Within DFT (PBEsol), intermetallic Y6Pt3Al2Ga (C2) is found to have a bulk modulus of 84 GPa.
BaSO3 (P2_1/m) was studied in r2SCAN meta-GGA, where its bulk modulus equals 56 GPa.
MgLa2Hg3 (P4/mmm) was studied in DFT (PBEsol), where its bulk modulus equals 54 GPa.
Within DFT (PBEsol), intermetallic Pd4Mg3Al (I4/mmm) is found to have a bulk modulus of 117 GPa.
the zirconium titanium platinum silicide ZrTiPt2Si2 (P-4m2) was studied in DFT (PBEsol), where its bulk modulus equals 173 GPa.
MnNiP4 (P2/m) was studied in DFT (PBEsol), where its bulk modulus equals 179 GPa.
RbLaTl2I6 (R3) was studied in SevenNet-0 (machine-learned potential), where its bulk modulus equals 7 GPa.
intermetallic SrNiAu2 (R3m) was studied in PET-OMat-S (machine-learned potential), where its bulk modulus equals 56 GPa.